Computed values

DFT-r2SCAN run on PrRhS3 (space group Pnma) finished: bulk modulus = 103 GPa